Task: estimate the PBEsol on HSE06 geometries result for a Zr-for-Hf substitution adjacent to an O vacancy in baddeleyite-type hafnium oxide (charge -1, spin 1/2, on the O site with 4 Hf at a mean 2.20 Å, about C1 symmetry, nucleus: Hf with 6 O at 2.02 to 2.28 Å, 3.28 Å from the atom with the most spin).
Answer: Voronoi spin population of the atom 0.076 electrons

Task: estimate the r2SCAN on HSE06 geometries result for interstitial Cl in diamond cubic Si in Fd-3m (charge 0, spin 1/2, about C2 symmetry, nucleus: Si with 4 Si at 2.30 to 2.38 Å, 2.37 Å from the atom with the most spin, mean of 2 alike) (remark: the cell is far too small for this state; sensitive to the k-mesh).
Answer: Voronoi spin population of the atom 0.019 electrons

Task: estimate the r2SCAN on HSE06 geometries result for an Ag-for-Mg substitution in magnesium oxide (charge +1, spin 1, about Oh symmetry, nucleus: Ag with 6 O at 2.15 Å, part of the defect and with the most spin).
Answer: Voronoi spin population of the atom 0.753 electrons

Task: estimate the DD-PBE0 on HSE06 geometries result for a Mo-for-Si substitution in 4H-silicon carbide (4H polytype, charge -1, spin 3/2, on the quasi-cubic site of Si, about Cs symmetry, nucleus: Si with 4 C at 1.85 to 1.91 Å, 3.06 Å from the atom with the most spin, mean of 3 alike).
Answer: Voronoi spin population of the atom 0.020 electrons

Q: What does DD-PBE0 on HSE06 geometries give for a Ta-for-Hf substitution adjacent to an Y-for-Zr substitution in ordered Hf₀.₅Zr₀.₅O₂ in Pc, No. 7 (polar orthorhombic phase, Hf and Zr in alternate (001) planes, charge -1, spin 1/2, about C1 symmetry, nucleus: Zr with 7 O at 2.05 to 2.25 Å, 3.46 Å from the atom with the most spin)?
A: The Voronoi spin population of the atom is 0.010 electrons.

Task: estimate the DFT-HSE06 result for a Rh-for-Si substitution in beta-silicon nitride (charge -1, spin 1, about C1 symmetry, nucleus: Si with 4 N at 1.66 to 1.76 Å, 2.91 Å from the atom with the most spin).
Answer: Voronoi spin population of the atom 0.017 electrons, s contribution to the site's PAW-sphere spin magnetisation 0.001 electrons, atomic p spin population ρ_p (PAW sphere) 0.002 electrons and integrated d spin density inside the atomic PAW sphere 0.006 electrons

Task: estimate the r2SCAN on HSE06 geometries result for a Hf-for-Al substitution adjacent to an interstitial H atom in θ-alumina (charge +1, spin 1/2, on the Al site with 6 O at a mean 1.93 Å, about Cs symmetry, nucleus: Hf with 6 O at 2.02 to 2.22 Å and 1 H at 2.48 Å, part of the defect, 2.48 Å from the atom with the most spin) (remark: this charge is never the stable one).
Answer: Voronoi spin population of the atom 0.182 electrons

Task: estimate the r2SCAN on HSE06 geometries result for Ag on Zr's site in monoclinic ZrO2 in P21/c (charge -2, spin 1/2, about C1 symmetry, nucleus: Ag with 4 O at 2.07 to 2.21 Å, part of the defect and with the most spin).
Answer: Voronoi spin population of the atom 0.479 electrons

Q: What does DD-PBE0 on HSE06 geometries give for a native O interstitial adjacent to a native O interstitial in hexagonal lanthanum oxide in P3̄m1, No. 164 (charge -1, spin 1/2, about C1 symmetry, nucleus: La with 7 O at 2.32 to 2.78 Å, 4.81 Å from the atom with the most spin) (remark: this charge is never the stable one)?
A: The Voronoi spin population of the atom is 0.007 electrons.

Task: estimate the r2SCAN on HSE06 geometries result for a Mn-for-Si substitution in zinc-blende Si₀.₅Ge₀.₅ (an ordered alloy, charge -1, spin 2, about Cs symmetry, nucleus: Ge with 3 Si at 2.37 to 2.38 Å and 1 Mn at 2.46 Å, 2.46 Å from the atom with the most spin) (remark: may be spin-contaminated).
Answer: Voronoi spin population of the atom 0.018 electrons

Task: estimate the PBEsol on HSE06 geometries result for a substitutional In impurity adjacent to a substitutional N impurity in germanium (at the measured lattice, charge -1, spin 1/2, about C3v symmetry, nucleus: Ge with 4 Ge at 2.45 to 2.46 Å, 9.72 Å from the atom with the most spin, mean of 3 alike) (remark: the cell is far too small for this state; sensitive to the k-mesh).
Answer: Voronoi spin population of the atom 0.005 electrons

Task: estimate the r2SCAN on HSE06 geometries result for As on the Ga site adjacent to a Te-for-As substitution in gallium arsenide (charge 0, spin 1/2, about C3v symmetry, nucleus: Ga with 4 As at 2.44 to 2.45 Å, 7.13 Å from the atom with the most spin, mean of 3 alike).
Answer: Voronoi spin population of the atom 0.006 electrons

Task: estimate the DD-PBE0 on HSE06 geometries result for a Si-for-B substitution adjacent to a N vacancy in boron nitride in F4̄3m, No. 216 (charge -1, spin 1/2, about C1 symmetry, nucleus: Si with 3 N at 1.89 to 1.97 Å and 3 B at 2.00 to 2.14 Å, part of the defect, 2.14 Å from the atom with the most spin).
Answer: Voronoi spin population of the atom 0.188 electrons

Task: estimate the r2SCAN on HSE06 geometries result for a P vacancy adjacent to an interstitial H atom in gallium phosphide (charge +1, spin 1/2, about Cs symmetry, nucleus: Ga with 1 H at 1.60 Å and 3 P at 2.35 to 2.36 Å, 3.91 Å from the atom with the most spin) (remark: this charge is never the stable one).
Answer: Voronoi spin population of the atom 0.034 electrons

Task: estimate the DD-PBE0 on HSE06 geometries result for Ga on Si's site next to interstitial Li in alpha-quartz SiO2 in P3221 (charge -1, spin 1/2, about C1 symmetry, nucleus: Si with 4 O at 1.58 to 1.64 Å, 3.39 Å from the atom with the most spin) (remark: this charge is never the stable one).
Answer: Voronoi spin population of the atom 0.002 electrons

Q: What does DFT-HSE06 give for a Hf-for-Al substitution adjacent to a Sc-for-Al substitution in aluminum nitride (charge 0, spin 1/2, about C1 symmetry, nucleus: Hf with 4 N at 2.02 to 2.09 Å, part of the defect, 3.02 Å from the atom with the most spin)?
A: The Voronoi spin population of the atom is 0.273 electrons, the s contribution to the site's PAW-sphere spin magnetisation is 0.003 electrons, the atomic p spin population ρ_p (PAW sphere) is 0.014 electrons and the integrated d spin density inside the atomic PAW sphere is 0.146 electrons.

Q: What does DFT-HSE06 give for a Fe-for-Ga substitution adjacent to an interstitial Li atom in β-gallium oxide in C2/m, No. 12 (charge +1, spin 5/2, on the Ga site with 6 O at a mean 2.00 Å, about C1 symmetry, nucleus: Fe with 6 O at 1.94 to 2.15 Å, part of the defect and with the most spin)?
A: The Voronoi spin population of the atom is 4.317 electrons, the s contribution to the site's PAW-sphere spin magnetisation is 0.013 electrons, the atomic p spin population ρ_p (PAW sphere) is 0.020 electrons and the integrated d spin density inside the atomic PAW sphere is 4.245 electrons.